Within r2SCAN+U, MnBaSi3O9 in P-6c2, no. 188 is found to have a bulk modulus of 130 GPa.
MoCaLi2Cl8 in P-1, no. 2 was studied in r2SCAN+U+rVV10, where its energy above hull equals 40 meV/atom and its density equals 2.51 g/cm³.
Pd2Sc7Te2 in Imm2, no. 44 was studied in r2SCAN, where its field gradient Vzz (Pd) equals 12.3 ×10²¹ V/m², its field gradient's asymmetry (Pd) equals 0.47, its quadrupole coupling size (Pd) equals 196 MHz and its highest NQR line (Pd) equals 56.6 MHz.
Within r2SCAN, AuAg3La3 in Imm2, no. 44 is found to have a net spin moment (with spin-orbit coupling) of 0.53 μB per formula unit.
Within r2SCAN, Ru6Ag4O19 in I23, no. 197 is found to have a nearest neighbours (Ru–O) of 1.89 Å and a nearest neighbours (Ag–O) of 2.18 Å.
Al4CoLa in Pmma, no. 51 was studied in r2SCAN (remark: metallic, and in good metals electrons carry most of the heat), where its electronic thermal conductivity by Wiedemann Franz at 300 K equals 12 W/(m K), its bulk over shear modulus equals 1.37, its longitudinal sound speed equals 6.15 km/s, its transverse sound speed equals 3.74 km/s, its mean sound speed equals 4.14 km/s, its Debye temperature equals 469 K and its minimum lattice thermal conductivity equals 1.1 W/(m K).
RuSiON5H12F7 in Pc, no. 7 was studied in r2SCAN+rVV10, where its field gradient Vzz (Ru) equals 11.2 ×10²¹ V/m², its field gradient's asymmetry (Ru) equals 0.09, its quadrupole coupling size (Ru) equals 125 MHz, its highest NQR line (Ru) equals 37.5 MHz, its field gradient Vzz (Si) equals 0.93 ×10²¹ V/m² and its field gradient's asymmetry (Si) equals 0.23.
Within r2SCAN+rVV10, Sr2Pt2Bi in C2/c is found to have a volume of 25.4 Å³/atom.
Within r2SCAN, Y3Rh2IrZn3 in P-62m is found to have a wavelength (dip in reflectance) of 400 nm and a reflectance (dip in reflectance) of 54 %.
Within r2SCAN+rVV10, CsCoNpS3 in Cmcm is found to have a band centre from the valence band top (filled shells, Np 5f) of -1.17 eV, an electrons per atom (filled shells, S 3p) of 4.7 and a band centre from the valence band top (filled shells, S 3p) of -3.41 eV.
Within r2SCAN+U, CrFeMg30O32 in Pmmm, no. 47 is found to have a magnetic moment of 0.00 μB/atom.
Within r2SCAN+rVV10 shifted to the HSE06 gap, ICl (iodine monochloride) in P21/c, no. 14 is found to have a refractive index at long wavelengths of 2.35, an electronic permittivity of 5.54, a refractive index at 589 nm of 2.58, a birefringence at long wavelengths of 0.592, a birefringence at 589 nm of 0.773 and a Abbe number of 6.8.
Sn2AlLa3 in Pnma, no. 62 was studied in r2SCAN, where its largest spin moment within a sphere equals 0.17 μB, its mean spin splitting in the top 1 eV of filled states equals 0.017 eV, its mean spin splitting in the bottom 1 eV of empty states equals 0.022 eV, its largest spin polarisation of a current equals 22 % and its best other order less best altermagnet equals 1.8 meV per magnetic atom.
Pt3Al in I4/mcm was studied in r2SCAN, where its interband ε2 (3 eV) equals 16 and its interband ε2 (5 eV) equals 6.8.
Within r2SCAN, Mg2Na2IO6 in C2/m, no. 12 is found to have a volume of 12.3 Å³/atom.
Ni8Au in I4/mmm was studied in r2SCAN, where its resistivity times mean free path along worst axis equals 6.88 ×10⁻¹⁶ Ω m² and its spin polarisation of current equals 57 %.
Within r2SCAN+U, wolframite-type ReMnO4 is found to have a quadrupole coupling size (Re) of 363 MHz and a highest NQR line (Re) of 100 MHz.
GaMnTl2O6 in P1, no. 1 was studied in r2SCAN, where its formation energy equals -1.38 eV/atom.
Ni2PdP in Cmcm was studied in r2SCAN, where its nearest neighbours (Ni–P) equals 2.22 Å and its nearest neighbours (Pd–P) equals 2.39 Å.
ScSmSi in I4/mmm, no. 139 was studied in r2SCAN (remark: 4f moments left out), where its log moment slope with log volume equals 0.12 and its hydrostatic bulk modulus equals 74.4 GPa.
Within HSE06, BiInAu2 in Pmmn, no. 59 is found to have a theoretical band gap with spin-orbit coupling of 0.00 eV.
Within r2SCAN+rVV10 shifted to the HSE06 gap, InSb2S4I in C2/m, no. 12 is found to have a theoretical onset above band gap of 0.46 eV, an onset of direct absorption at 10 per μm of 2.54 eV, a direct absorption at 589 nm of 3.2 per μm and an efficiency of an ideal solar cell 0.5 μm thick by direct absorption of 19.9 %.
Bi2Y2O7 in P21, no. 4 was studied in r2SCAN, where its elastic constant (C44) equals 54.9 GPa, its elastic constant (C55) equals 56.8 GPa, its elastic constant (C66) equals 43.4 GPa, its elastic constant (C15) equals -8.4 GPa, its elastic constant (C25) equals 1.6 GPa and its elastic constant (C35) equals 5.0 GPa.
Within r2SCAN, Al3ZnTi2 in Cmmm, no. 65 is found to have a field gradient Vzz (Ti) of 2.26 ×10²¹ V/m², a field gradient's asymmetry (Ti) of 0.61, a quadrupole coupling size (Ti) of 13.5 MHz, a highest NQR line (Ti) of 2.79 MHz, a field gradient Vzz (Zn) of 3.70 ×10²¹ V/m² and a field gradient's asymmetry (Zn) of 0.95.
C16H10Fe2N2O5S in P-1, no. 2 was studied in r2SCAN+rVV10, where its volume equals 11.4 Å³/atom.
InPt6Y in P4/mmm, no. 123 was studied in r2SCAN, where its states at the Fermi level equals 0.73 per eV per atom.
Within r2SCAN, MnSrS2 in P21/c, no. 14 is found to have an electrons per atom (filled shells, Mn 3d) of 5.4, a band centre from the valence band top (filled shells, Mn 3d) of -2.13 eV, an electrons per atom (filled shells, S 3p) of 5.3 and a band centre from the valence band top (filled shells, S 3p) of -2.32 eV.
CoNb2Si2 in Immm, no. 71 was studied in r2SCAN, where its shear modulus equals 137 GPa, its Young's modulus equals 339 GPa, its Poisson ratio equals 0.24, its density equals 7.12 g/cm³, its hydrostatic bulk modulus equals 215 GPa and its universal anisotropy index equals 0.22.
Within HSE06, ZrPuSr2N4 in P2/m, no. 10 is found to have a theoretical least direct gap of 0.62 eV.
Within r2SCAN, MnZn6 in Fm-3m is found to have a magnetic moment of 0.00 μB/atom.
Within r2SCAN+U, Cr2TiO5 in C2/c is found to have a bulk modulus of 204 GPa.
Within r2SCAN, La2Au5Al5 in Pmmm is found to have a reflectance (450 nm) of 54 %, a reflectance (550 nm) of 60 %, a reflectance (633 nm) of 60 % and a reflectance (650 nm) of 60 %.